Calculated properties

## In-Zn-O in the amorphous phase (In:Zn at. ratio 1:3), O atom (of a hydroxyl; neighbours Zn at 2.02 Å (which has 4 O), In at 2.23 Å (6 O), In at 2.50 Å (6 O); H at 0.993 Å; 0.99 Å from the defect) at interstitial H (charge +1; as a hydroxyl; nearest metals Zn at 2.1 Å, Zn at 2.4 Å, In at 2.6 Å, In at 2.7 Å and Zn at 2.7 Å)
r2SCAN with half a core hole results
remark: such values missed their lab check; a learned potential made the glass; includes a lasting rearrangement of the glass
shift of the onset of the O K-edge absorption (relative to the same atom without the defect): 1.06 eV
shift of the centroid of the O K-edge absorption (relative to the same atom without the defect): 0.96 eV